First-principles data

WReTe<sub>4</sub> (P-6m2, no. 187), with the lattice vectors of TiReTe<sub>4</sub> by rev-vdW-DF2 -> near-Fermi-level density of states (DOS, window half-width ≈ 0.2 eV) 0.461 states/eV per atom
SbGa<sub>5</sub>As<sub>6</sub> (P31m, no. 157) by DFT (PBEsol) -> density ρ 5.253 g/cc, mean NN distance 2.470 Å, unit cell dimension a 7.139 Å, c-axis lattice parameter 6.588 Å, average of the 4 shortest interatomic distances from the Sb site 2.784 Å
Ge<sub>2</sub>ZrSnO<sub>6</sub> (I4mm, no. 107), external pressure of 6 GPa by PW91+U -> volume per atom 13.4 Å^3/atom
1T-SnSe2 (P-3m1), -1% uniaxial strain along [1-100] by PBE+D3(BJ) (remark: without LO-TO splitting) -> maximum zone-center phonon frequency (no LO-TO splitting) 242 cm-1